First-principles data

* GdLu5N6 (space group C2/m): HSE06 (remark: doubtful: it includes the strain energy of another functional's geometry) formation energy -1.8 eV/atom
* epsilon-Au3In: HSE06 formation energy -0.2 eV/atom
* A15 Nb3Si, ε_[001] = +1.6%, uniaxial: PBEsol (remark: doubtful) energy relative to the unstrained cell 2.991 meV/atom
* Cu3Mo13 (space group Amm2): r²SCAN volume 15 Å³/atom
* PtIrNi (space group P3m1): r²SCAN volume 14 Å³/atom
* Rb2Pb2PAs (space group P3m1): HSE12s computed band gap 0.7 eV
* oxygen (O) (space group C2/m), at 1.5 GPa: LDA computed band gap 1.0 eV
* Pt3Si (space group Pm-3m): MACE-MPA-0 (machine-learned potential) longitudinal speed of sound in a polycrystal 4.465 km/s, transverse speed of sound in a polycrystal 1.985 km/s, elastic Debye temperature 271.8 K
* GaScO3 (space group R3m), on the lattice of GaAlO3: PBEsol mean distance to the nearest neighbour 1.888 Å, mean distance from the Sc site to its 5 nearest neighbours 1.912 Å
* Li2CaAg2Bi2 (space group R-3m): PET-OMAD-S (machine-learned potential) (remark: without LO-TO splitting) highest zone-center phonon frequency 317 cm-1
* Bi3SbS3 (space group P21/m), +2% biaxial strain in the (100) plane: r²SCAN mean electron effective mass 0.19 m_e
* MoSe3 (space group Pnma): vdW-DF3-opt1 computed band gap 0.2 eV